Crystal; System; Theory; Remark; d(Mo–O) [Å]; Shortest Mo–Mo bond length [Å]; max. Mo-Mo bond distance [Å]; Mo–S bond length to the adsorbate [Å]
Mo(110)-(2×1) with 0.5 ML of O in threefold hollow sites; "surface Mo atom (bonded to O and 10 Mo, and to S of the adsorbate; 1.1 Å below the adsorbate-free surface's top heavy atom) beside intact adsorbed MeSH, surface coverage 0.89 nm⁻²"; r²SCAN+rVV10; at best metastable, as a reacted form is lower; 2.11; 2.60; 3.24; 2.58